Computed values

With r2SCAN, we obtain for the Cd_{Cu} defect in Cu3NaO12V4 (space group Im-3, cubic) (1-in-6 replacement) (remark: doubtful: the cells may differ in a second way, such as a distortion that only some of them made, so their differences needn't come from the stated change) an energy of substitution of -0.8 eV.
Calculations on the In_{Ti} defect in Mg2O6TiZr (space group P4mm, tetragonal) (1-in-4 replacement) with PBEsol yield an energy of substitution of 7.3 eV.
Calculations on the Pb_{Sb} defect in half-Heusler LuPtSb (space group F-43m, cubic) (1-in-8 replacement) with LDA (remark: doubtful: it includes the strain energy of another functional's geometry) yield an energy of substitution of 1.0 eV.
Calculations on the Ni_{Ag} defect in Ag3NaS2 (space group Fd-3m, cubic) (1-in-12 replacement) with MACE-MPA-0 (machine-learned potential) yield an energy of substitution of 0.4 eV.
Calculations on the Zr_{Mg} defect in spinel magnesium orthosilicate (1-in-8 replacement) with PBEsol yield an energy of substitution of 2.7 eV.
Calculations on the Cd_{Pd} defect (site 2 of 2) in D022 Pd3Ta (space group I4/mmm, tetragonal) (1-in-27 replacement) with PBEsol yield an energy of substitution of 1.2 eV.
Calculations on the P_{Se} defect in CdSeTe5Zn5 (space group P3m1, trigonal) (1-in-4 replacement) with r2SCAN yield an energy of substitution of 2.0 eV.
Calculations on Ge substituting for Al (next to 12 Sc) in Sc5Al3 (space group C2/m) (1 in 12) with HSE06 yield an energy of substitution of -0.6 eV.